Calculations on trigonal Al3CuNi in P3m1 with SevenNet-0 (machine-learned potential) yield a formation energy from the elements of -0.43 eV atom⁻¹.